Calculated properties

Crystal, Symmetry, Case, Functional, Remark, Result
trigonal HfZr₂TaN₄, "P3m1, No. 156", "neutral Ta vacancy, 32-atom cell, μ_i = μ_i(pure element)", optB88-vdW, doubtful: it includes the strain energy of another functional's geometry, defect formation energy 2.66 eV
tetragonal Sc₂RuSn (110) surface, "P4/mmm, No. 123", slab thickness = 9.1 Å, HSE03, -, calculated band gap 0.00 eV